Computed values

Formula & Symmetry & System & Theory & Remark & Result \\
\hline
tetragonal LaYAl2O6 & I-42m & +2.4% biaxial strain in the (001) plane & PBEsol & - & energy relative to the unstrained cell 11.78 meV/atom; mean in-plane stress, positive in tension 7.484 GPa \\
MgZn3O4 & Pm & +0.75% shear strain between [001] and [100] & PBEsol & - & energy relative to the unstrained cell 0.081 meV/atom; shear stress 0.286 GPa \\
monoclinic SnHgSe2 & Cm & +1% biaxial strain in the (001) plane, other dimensions held & PBE+D3(BJ) & - & energy relative to the unstrained cell 1.733 meV/atom; mean in-plane stress, positive in tension 1.054 GPa \\
trigonal SnSi4C & P3m1 & +0.8% biaxial strain in the (0001) plane & PBEsol & - & energy relative to the unstrained cell 0.658 meV/atom; mean in-plane stress, positive in tension 0.860 GPa \\
monoclinic VBrCl & Cm & -1% uniaxial strain along [100] & MACE-MPA-0+D3(BJ) (machine-learned potential) & doubtful & energy relative to the unstrained cell 0.461 meV/atom; uniaxial stress, positive in tension -0.634 GPa \\
orthorhombic Fe5Pt2Ni4Ag & Pmm2 & +1.5% shear strain between [010] and [001] & EAM (force field) & - & energy relative to the unstrained cell 0.692 meV/atom; shear stress 1.222 GPa \\
monoclinic Ta3VO10 & Pm & -1.5% biaxial strain in the (100) plane & PET-MAD-S 1.6 (machine-learned potential) & - & energy relative to the unstrained cell 7.756 meV/atom; mean in-plane stress, positive in tension -6.157 GPa \\
tetragonal ThGeSe & I4/mmm & +2.4% uniaxial strain along [100], other dimensions held & PET-OMat-S (machine-learned potential) & - & energy relative to the unstrained cell 6.863 meV/atom; uniaxial stress, positive in tension 3.664 GPa \\
rhombohedral InSbSeTe2 & R3m & -4.5% biaxial strain in the (0001) plane & PBE+D3(BJ) & - & energy relative to the unstrained cell 30.35 meV/atom; mean in-plane stress, positive in tension -3.942 GPa \\
orthorhombic CaCO3 & Pnma & +1.6% biaxial strain in the (001) plane & PET-OMat-S (machine-learned potential) & - & energy relative to the unstrained cell 1.745 meV/atom; mean in-plane stress, positive in tension 1.360 GPa \\
rhombohedral Al2NP & R3m & +1.6% uniaxial strain along [1-100] & r2SCAN & - & energy relative to the unstrained cell 2.016 meV/atom; uniaxial stress, positive in tension 2.708 GPa \\
high-temperature clinoenstatite (MgSiO3) & C2/c & -3% biaxial strain in the (001) plane & PET-MAD-S 1.6 (machine-learned potential) & - & energy relative to the unstrained cell 11.69 meV/atom; mean in-plane stress, positive in tension -5.889 GPa \\
WSe2 & - & isolated sheet, +6% uniaxial strain in its plane, at right angles to a shortest lattice vector & PBEsol & - & energy relative to the unstrained cell 40.39 meV/atom; uniaxial stress, positive in tension 6.698 N/m \\
cubic BaSrTi2O6 & Fm-3m & -2% biaxial strain in the (111) plane & rigid-ion Morse (force field) & - & energy relative to the unstrained cell 12.41 meV/atom; mean in-plane stress, positive in tension -8.271 GPa \\
monoclinic Sn3GeO8 & C2/m & -3% uniaxial strain along [100] & rigid-ion Morse (force field) & - & energy relative to the unstrained cell 6.503 meV/atom; uniaxial stress, positive in tension -6.102 GPa \\
trigonal InGaPAs & P3m1 & +1.2% biaxial strain in the (0001) plane & PBEsol & - & energy relative to the unstrained cell 2.873 meV/atom; mean in-plane stress, positive in tension 1.612 GPa \\
tetragonal Ba2TiSnO6 & P4/mmm & +2% biaxial strain in the (110) plane, other dimensions held & MACE-MPA-0 (machine-learned potential) & - & energy relative to the unstrained cell 11.05 meV/atom; mean in-plane stress, positive in tension 6.069 GPa \\
orthorhombic BaTiO3 & - & +2% biaxial strain in the (100) plane & rigid-ion Morse (force field) & doubtful & energy relative to the unstrained cell 6.267 meV/atom; mean in-plane stress, positive in tension 3.795 GPa \\
Ga2NP & P-4m2 & -3.6% uniaxial strain along [100], other dimensions held & PBE & - & energy relative to the unstrained cell 14.46 meV/atom; uniaxial stress, positive in tension -8.350 GPa \\
Y2InGaO6 & P-6m2 & +1% biaxial strain in the (10-10) plane & SevenNet-0 (machine-learned potential) & - & energy relative to the unstrained cell 1.672 meV/atom; mean in-plane stress, positive in tension 1.942 GPa \\
Ge2MoCrTe6 & - & sheet, +1% uniaxial strain in its plane, at right angles to a shortest lattice vector & PET-OMat-S (machine-learned potential) & - & energy relative to the unstrained cell 0.580 meV/atom; uniaxial stress, positive in tension 0.450 N/m \\
orthorhombic Mn2FeNi9 & Cmmm & -2% biaxial strain in the (001) plane & MACE-MPA-0 (machine-learned potential) & - & energy relative to the unstrained cell 8.998 meV/atom; mean in-plane stress, positive in tension -6.669 GPa \\
ω-Ti & - & -1.6% biaxial strain in the (11-20) plane & GFN1-xTB (tight binding) & - & energy relative to the unstrained cell 6.648 meV/atom; mean in-plane stress, positive in tension -4.095 GPa \\
orthorhombic Fe3PtNi8 & Pmmm & +3% biaxial strain in the (100) plane & EAM (force field) & - & energy relative to the unstrained cell 6.782 meV/atom; mean in-plane stress, positive in tension 2.586 GPa \\
CaSn3Se2S2 & P4/mmm & -1% biaxial strain in the (001) plane & PBEsol & - & energy relative to the unstrained cell 2.466 meV/atom; mean in-plane stress, positive in tension -1.635 GPa \\
WS2 & - & isolated sheet, +0.5% uniaxial strain in its plane, at right angles to a shortest lattice vector & PBEsol & - & energy relative to the unstrained cell 0.291 meV/atom; uniaxial stress, positive in tension 0.732 N/m \\
monoclinic Hg5Se2Te3 & C2 & -1.5% biaxial strain in the (001) plane & PBE & - & energy relative to the unstrained cell 2.299 meV/atom; mean in-plane stress, positive in tension -0.725 GPa \\
orthorhombic ZrTiO4 & Cmmm & -1% biaxial strain in the (001) plane & rigid-ion Morse (force field) & - & energy relative to the unstrained cell 3.438 meV/atom; mean in-plane stress, positive in tension -4.807 GPa \\
AlIn3N4 & Cm & -2.25% biaxial strain in the (010) plane & PET-OMAD-S+D3(BJ) (machine-learned potential) & - & energy relative to the unstrained cell 11.00 meV/atom; mean in-plane stress, positive in tension -5.491 GPa \\
rhombohedral MoW3S8 & R3m & -1.5% biaxial strain in the (0001) plane & SevenNet-l3i5+D3(BJ) (machine-learned potential) & - & energy relative to the unstrained cell 7.142 meV/atom; mean in-plane stress, positive in tension -4.548 GPa \\
hexagonal GaN & - & +2% uniaxial strain along [1-100], other dimensions held & PBEsol & - & energy relative to the unstrained cell 4.660 meV/atom; uniaxial stress, positive in tension 6.694 GPa \\
trigonal Cd5ZnS6 & P3m1 & +1% biaxial strain in the (0001) plane, other dimensions held & PBEsol & - & energy relative to the unstrained cell 2.000 meV/atom; mean in-plane stress, positive in tension 1.324 GPa \\